Simulation summary

francium potassium gallium fluoride Fr₂KGa₃F₁₂ (R3̄m) by r2SCAN shifted to the HSE06 gap → direct-transition absorption onset at α = 1 × 10⁴ cm⁻¹ 8.09 eV, computed onset energy in excess of the band gap Eg 0.22 eV, direct-transition absorption onset at α = 10 × 10⁴ cm⁻¹ 8.89 eV, linear absorption coefficient (direct transitions, 589 nm) 0.00 per μm, photovoltaic efficiency limit of a 0.5 μm film from direct optical transitions 0.0 %
ludwigite-type Ni₂GaO₂(BO₃) by r2SCAN+U shifted to the HSE06 gap → direct-transition absorption onset at α = 1 × 10⁴ cm⁻¹ 5.14 eV, computed onset energy in excess of the band gap Eg 0.45 eV, direct-transition absorption onset at α = 10 × 10⁴ cm⁻¹ 5.62 eV, linear absorption coefficient (direct transitions, 589 nm) 0.00 per μm, photovoltaic efficiency limit of a 0.5 μm film from direct optical transitions 0.0 %
rubidium thorium oxide Rb₂ThO₃ (C2/m) by r2SCAN shifted to the HSE06 gap → direct-transition absorption onset at α = 1 × 10⁴ cm⁻¹ 5.13 eV, computed onset energy in excess of the band gap Eg 0.30 eV, direct-transition absorption onset at α = 10 × 10⁴ cm⁻¹ 5.85 eV, linear absorption coefficient (direct transitions, 589 nm) 0.00 per μm, photovoltaic efficiency limit of a 0.5 μm film from direct optical transitions 0.0 %
C19H14NP (P-1) by r2SCAN+rVV10 shifted to the HSE06 gap → direct-transition absorption onset at α = 1 × 10⁴ cm⁻¹ 3.73 eV, computed onset energy in excess of the band gap Eg 0.05 eV, direct-transition absorption onset at α = 10 × 10⁴ cm⁻¹ 4.00 eV, linear absorption coefficient (direct transitions, 589 nm) 0.00 per μm, photovoltaic efficiency limit of a 0.5 μm film from direct optical transitions 0.5 %
cesium lanthanum oxide CsLaO₂ (P6₃/mmc) by r2SCAN shifted to the HSE06 gap → direct-transition absorption onset at α = 1 × 10⁴ cm⁻¹ 4.55 eV, computed onset energy in excess of the band gap Eg 0.29 eV, direct-transition absorption onset at α = 10 × 10⁴ cm⁻¹ 5.39 eV, linear absorption coefficient (direct transitions, 589 nm) 0.00 per μm, photovoltaic efficiency limit of a 0.5 μm film from direct optical transitions 0.0 %
CsCeCdSe3 (Cmcm) by r2SCAN+rVV10 shifted to the HSE06 gap → direct-transition absorption onset at α = 1 × 10⁴ cm⁻¹ 3.77 eV, computed onset energy in excess of the band gap Eg 0.66 eV, direct-transition absorption onset at α = 10 × 10⁴ cm⁻¹ 4.77 eV, linear absorption coefficient (direct transitions, 589 nm) 0.00 per μm, photovoltaic efficiency limit of a 0.5 μm film from direct optical transitions 0.7 %
potassium sodium hydride K₂Na₃H₅ (C2/m) by r2SCAN shifted to the HSE06 gap → direct-transition absorption onset at α = 1 × 10⁴ cm⁻¹ 4.63 eV, computed onset energy in excess of the band gap Eg 0.36 eV, direct-transition absorption onset at α = 10 × 10⁴ cm⁻¹ 5.09 eV, linear absorption coefficient (direct transitions, 589 nm) 0.00 per μm, photovoltaic efficiency limit of a 0.5 μm film from direct optical transitions 0.0 %
Cs2CaIBr3 (Immm) by r2SCAN+rVV10 shifted to the HSE06 gap → direct-transition absorption onset at α = 1 × 10⁴ cm⁻¹ 5.47 eV, computed onset energy in excess of the band gap Eg 0.21 eV, direct-transition absorption onset at α = 10 × 10⁴ cm⁻¹ 5.99 eV, linear absorption coefficient (direct transitions, 589 nm) 0.00 per μm, photovoltaic efficiency limit of a 0.5 μm film from direct optical transitions 0.0 %